Computed values

- wurtzite AlN (space group P63mc), Ta on Al's site, charge 0, spin 1, about C3v symmetry, nucleus: Al with 4 N at 1.86 to 1.90 Å, 3.19 Å from the atom with the most spin, mean of 6 alike: DD-PBE0 on HSE06 geometries (remark: the isotropic part lacks core polarization) isotropic ²⁷Al hyperfine coupling a 9.38 MHz, axial ²⁷Al hyperfine coupling b (A∥ = a + 2b) 0.75 MHz